compound, system, theory, remark, result
"Cu (111), bare", "reaction Hf(NMe2)4 → C8H23HfN4* + H* (by C-H scission; Hf(NMe2)4 = tetrakis(dimethylamido)hafnium) at a full inhibitor layer of acetylacetone (enol) (bound by Hacac → C5H7O2* + ½ H2; 2.7 per nm²), less one molecule per cell,, 1.48 nm² cell", r²SCAN+rVV10, "the inhibitors move aside, over an unknown barrier", Bader charge of the reacting C atom at the transition state 0.50 e; Bader charge of the reacting H atom at the transition state -0.24 e
amorphous form of In2O3, "O atom (bonded to 4 In; 2.58 Å from the defect) at an O vacancy holding two H (charge +2; as one H on metal and a hydroxyl; the missing O was bonded to 4 In; nearest metals In at 2.0 Å, In at 2.3 Å, In at 2.4 Å, In at 3.0 Å and In at 3.7 Å)", LAK on r²SCAN geometries, such values missed their lab check; a learned potential made the glass, quadrupole coupling C_Q of ¹⁷O -2.02 MHz